| compound | symmetry | case | method | remark | A_iso(¹⁷⁷Hf) [MHz] | dipolar ¹⁷⁷Hf hyperfine coupling constant T (A∥ = a_iso + 2T) [MHz] |
|---|---|---|---|---|---|---|
| polar orthorhombic hafnium oxide | Pca2_1 | Zr_{Hf}, charge -1, spin 1/2, about C1 symmetry, nucleus: Hf with 7 O at 2.07 to 2.34 Å, 3.27 Å from the atom with the most spin | DD-PBE0 on HSE06 geometries | hardly checked against measurements for such a metal; the electron may be partly the host's own; the isotropic part lacks core polarization | -15.0 | 2.66 |